Calculated properties

aqueous-phase hydrolytic cleavage of the Si–Br bond of SiH3-Br with H3O⁺ as the acid, 1 M etchant, 3 more waters treated explicitly, associative channel by B3LYP-D4/C-PCM (remark: this method missed its lab check; rough, as its top isn't a saddle; probably too high, as the hydronium must stay beside the bond) => Gibbs energy rise at 25 °C (between the two points that set ωB97M-V's barrier) 55.5 kJ/mol
HF2⁻-induced splitting of Si(GeH3)2F-GeH3 (SiGe model cluster) at its Si–Ge bond under aqueous conditions, 1 M etchant, 3 more waters treated explicitly, associative channel by B3LYP-D4/C-PCM (remark: this method missed its lab check; rough, as its top isn't a saddle; ωB97M-V's barriers for Ge and SiGe are far above those from measured etch rates) => Gibbs energy rise at 25 °C (between the two points that set ωB97M-V's barrier) 84.9 kJ/mol
Sn-O bond breaking by F⁻(aq) in SnO2 modeled as a Sn(OH)3-OSn(OH)3 cluster, explicit solvation by 3 further H2O, 1 mol dm⁻³ etchant, mechanism in which the metal first coordinates the new ligand by B3LYP-D4/C-PCM (remark: this method missed its lab check; another path, with a much lower barrier, may be taken instead; the metal has fewer neighbors than in many solids, so may react far more easily than its film; the metal may hold too few waters; ωB97M-V's barriers on metals are below measured ones; forms with a further bridge, which can be much lower, were left out) => Gibbs energy rise at 25 °C (between the two points that set ωB97M-V's barrier) 41.5 kJ/mol
the aqueous cleavage of the Si-C bond of Si(OH)2F-CH3 (a cluster model of a low-k organosilicate) by water, 3 further explicit waters, in pure water, direct path with no adduct by B3LYP-D4/C-PCM (remark: this method missed its lab check) => Gibbs energy rise at 25 °C (between the two points that set ωB97M-V's barrier) 196.1 kJ/mol